Hf6N2Po in C2221, #20 / PBEsol / net magnetization: 0.00 μB/atom
VCoPo in F-43m, #216 / r²SCAN / net magnetization: 0.67 μB/atom
SrMgTe2 in P-3m1 / r²SCAN+rVV10 / net magnetization: 0.00 μB/atom
ordered K0.75Na1.25BaO2 in P-3m1, #164 / r²SCAN+rVV10 / net magnetization: 0.00 μB/atom
(CO2)(SO2F2) in P-421m / r²SCAN+rVV10 / net magnetization: 0.00 μB/atom
ordered ScHf1.5Zr0.5C2N in Pmma, #51 / r²SCAN / net magnetization: 0.00 μB/atom
RuCuAl2 in P4/mmm, #123 / r²SCAN / net magnetization: 0.00 μB/atom
Y4RhSe3 in I4/mmm, #139 / r²SCAN (remark: the magnetic order is undecided) / net magnetization: 0.13 μB/atom